Calculated properties

Calculations on a-GeSbSe (atomic ratio Ge:Sb:Se = 7:55:38) with r²SCAN with HSE06's shift (remark: a learned potential made the glass; this method failed a lab check: Tauc gap, between like materials) yield a computed Tauc gap of 0.539 eV.
Calculations on a-Si–Al–O (21.4 at.% Si, 14.3 at.% Al and 64.3 at.% O) with r²SCAN with HSE06's shift (remark: a learned potential made the glass) yield a computed Tauc gap of 6.40 eV and a n (λ = 633 nm) of 1.509.
Calculations on a-Hf–Y–Al–O (20.8 at.% Hf, 10.8 at.% Y, 4.3 at.% Al and 64.2 at.% O) with r²SCAN with HSE06's shift (remark: a learned potential made the glass) yield a computed Tauc gap of 5.60 eV and a n (λ = 633 nm) of 1.997.
Calculations on a-AsTe9 with r²SCAN with HSE06's shift (remark: a learned potential made the glass; this method failed a lab check: Tauc gap, between like materials) yield a computed Tauc gap of 0.561 eV.
With r²SCAN with HSE06's shift, we obtain for a-AsSbSe (atomic ratio As:Sb:Se = 28:36:36) (remark: a learned potential made the glass; this method failed a lab check: Tauc gap, between like materials) a computed Tauc gap of 0.817 eV.
With r²SCAN with HSE06's shift, we obtain for amorphous Al56Si30P14 oxide (remark: a learned potential made the glass) a computed Tauc gap of 6.32 eV and a n (λ = 633 nm) of 1.561.
With r²SCAN with HSE06's shift, we obtain for a-Si–Mg–Y–Al–O–N (26.4 at.% Si, 7.2 at.% Mg, 4.7 at.% Y, 4.3 at.% Al, 25.3 at.% O and 32.1 at.% N) (remark: a learned potential made the glass) a computed Tauc gap of 4.89 eV and a n (λ = 633 nm) of 1.878.
With r²SCAN with HSE06's shift, we obtain for a-Si–O–N (41.6 at.% Si, 8.8 at.% O and 49.6 at.% N) (remark: a learned potential made the glass) a computed Tauc gap of 4.66 eV and a n (λ = 633 nm) of 1.979.
With r²SCAN with HSE06's shift, we obtain for a-Si–Ba–Ti–B–O (26.1 at.% Si, 3.5 at.% Ba, 3.1 at.% Ti, 2.1 at.% B and 65.2 at.% O) (remark: a learned potential made the glass) a computed Tauc gap of 4.80 eV and a n (λ = 633 nm) of 1.539.
Calculations on a-Si–Mg–O (20.9 at.% Si, 18.6 at.% Mg and 60.5 at.% O) with r²SCAN with HSE06's shift (remark: a learned potential made the glass) yield a computed Tauc gap of 5.80 eV and a n (λ = 633 nm) of 1.569.
With r²SCAN with HSE06's shift, we obtain for a-La–Zr–Si–O (22.2 at.% La, 11.5 at.% Zr, 3.3 at.% Si and 63 at.% O) (remark: a learned potential made the glass) a computed Tauc gap of 5.20 eV and a n (λ = 633 nm) of 2.053.
With r²SCAN with HSE06's shift, we obtain for a-Hf–Ti–O (26.3 at.% Hf, 7 at.% Ti and 66.7 at.% O) (remark: a learned potential made the glass) a computed Tauc gap of 4.37 eV and a n (λ = 633 nm) of 2.150.
With r²SCAN with HSE06's shift, we obtain for a-Si–Hf–Zr–Ta–O (16.3 at.% Si, 6.2 at.% Hf, 5.9 at.% Zr, 4.2 at.% Ta and 67.4 at.% O) (remark: a learned potential made the glass) a computed Tauc gap of 5.39 eV and a n (λ = 633 nm) of 1.788.
With r²SCAN with HSE06's shift, we obtain for a-Hf–Si–La–O–N (21.1 at.% Hf, 13.7 at.% Si, 4.3 at.% La, 30.4 at.% O and 30.4 at.% N) (remark: a learned potential made the glass) a computed Tauc gap of 3.82 eV and a n (λ = 633 nm) of 2.228.
With r²SCAN with HSE06's shift, we obtain for a-Ta–Si–O (18.5 at.% Ta, 11.8 at.% Si and 69.7 at.% O) (remark: a learned potential made the glass) a computed Tauc gap of 4.93 eV and a n (λ = 633 nm) of 1.840.
With r²SCAN with HSE06's shift, we obtain for a-Hf–Zr–Al–O–N (29.1 at.% Hf, 7.4 at.% Zr, 2.3 at.% Al, 30.6 at.% O and 30.6 at.% N) (remark: a learned potential made the glass) a computed Tauc gap of 3.12 eV and a n (λ = 633 nm) of 2.494.